Computed values

When ordered AlAs$_{0.5}$Sb$_{0.5}$ (P$\bar{4}$m2) (-2% (001) biaxial strain) is calculated with PBEsol, the elastic modulus C$_{33}$ is 105.8 GPa, the elastic modulus C$_{44}$ is 42.08 GPa, the strain energy E$_s$ is 6.293 meV/atom, the ⟨σ$_∥$⟩ (tension positive) is -1.982 GPa, the Poisson's ratio (Hill) is 0.287 and the polycrystalline P-wave velocity is 5.224 km s⁻¹.

When delafossite CuGaO$_2$ (at p = 15 GPa) is calculated with PET-OMAD-S (machine-learned potential), the elastic modulus C$_{44}$ is 12.09 GPa and the Poisson's ratio (Hill) is 0.398.